{"compound": "xenon difluoride", "space_group": "#139", "method": "r2SCAN+D3(BJ)", "remark": "without LO-TO splitting", "highest zone-center phonon frequency [cm⁻¹]": 489}